Calculations on orthorhombic C$_{2}$CuF$_{12}$Fe$_{2}$GeO$_{4}$ (Pmna, orthorhombic) with r²SCAN+rVV10 (remark: the magnetic order is undecided) yield a net magnetic moment of 0.05 μB/atom.